According to WC, Sc$_3$AlN$_4$ [C2/m] has a computed direct band gap of 0.328 eV.